First-principles data

compound	case	method	remark	Em^[-101] (Be interstitial/interstitialcy) [eV]	Em^[1-21] (Be interstitial/interstitialcy) [eV]
diffusion of Be along the coincidence interface between Rh(111) and Ti-terminated TiN(111)	matched at 16:13 surface cells, rotated by 13.9°, TiN strained by -0.4% and -0.4%	r2SCAN	this method missed its lab check; an idealized interface	1.62	1.62